DFT results

Within DFT-PBEsol, a 6-atom Pd cluster on Ti(0001) (lowest form found, unreacted with the surface) (remark: the same calculation in r2SCAN+rVV10 missed its lab check; a larger cell may hold a lower, longer shape; the program warned about an electronic state; the slab's magnetism may be an artefact) is found to have a dissociation energy for loss of one atom as an isolated adatom of 0.13 eV and an energy cost of dividing into two surface-bound clusters with 4 and 2 atoms of 0.26 eV.